DFT results

crystal; case; method; remark; result
Si segregated to the Ir(111)/Ru(0001) coherent interface; one solute atom per 0.77 nm², matched at 1:1 surface cells, rotated by 0°, Ru strained by 0.5% and 0.5%; DFT-r2SCAN; "this method missed its lab check; an idealized interface, with no sites tried inside the Ru; the conductor would break within itself first"; "Rice-Wang change in cleavage work per impurity atom (negative when embrittling), impurity left on the Ir side of the cleaved interface -0.95 eV; ΔW_sep (solute on the Ir fracture surface) -0.20 J/m^2"
amorphous In-Ga-Zn oxide (In:Ga:Zn = 1:2:1); "O atom (bonded to 1 In, 1 Ga and 1 Zn; 3.09 Å from the defect) at an O vacancy (charge 0; the missing O was bonded to 1 In, 1 Ga and 1 Zn; nearest metals In at 1.3 Å, Ga at 1.7 Å, Zn at 3.2 Å, In at 3.4 Å and Zn at 3.5 Å)"; HSE06 on r2SCAN geometries; "such values missed their lab check; a learned potential made the glass; includes a lasting rearrangement of the glass"; ¹⁷O quadrupolar coupling constant C_Q 4.72 MHz